HSE06 hybrid DFT run on Mg2LaSi2 (space group P4/mmm), neutral Si-on-Mg antisite (SiMg), 40-atom cell, from the pure elements (remark: doubtful: it includes the strain energy of another functional's geometry) finished: E_form = 1.28 eV
HSE06 hybrid DFT run on ScNi8P2 (space group C2/m) finished: density of states N(E) averaged over approximately E_F ± 0.4 eV = 0.468 states/eV per atom
HSE06 hybrid DFT run on TiPt5 (100) surface (space group Cmmm), 7.7 Å film finished: calculated bandgap energy = 0.00 eV
r2SCAN meta-GGA run on zirconium digermanide (space group P6_222) finished: density of states N(E) averaged over approximately E_F ± 0.4 eV = 0.400 states/eV per atom
r2SCAN+rVV10 run on YPd4P2 (space group C2/m) finished: density of states N(E) averaged over approximately E_F ± 0.4 eV = 0.363 states/eV per atom
HSE06 hybrid DFT run on Ta4Cr (100) surface (space group I4/m), 3.6 Å film finished: density of states N(E) averaged over approximately E_F ± 0.2 eV = 0.720 states/eV per atom, degree of spin polarisation around E_F = -9.98 %, max. atomic spin moment m_s = 4.141 μB
HSE06 hybrid DFT run on monoclinic disilver carbonate, substitutional Ru on the Ag site (RuAg), 1 in 12 (remark: doubtful: differences from other cells or methods may come from unequal k-meshes, smearings or other settings) finished: max. atomic spin moment m_s = 1.851 μB
r2SCAN+D3(BJ) run on Zr2Te (space group C2/m) finished: density of states N(E) averaged over approximately E_F ± 0.4 eV = 0.739 states/eV per atom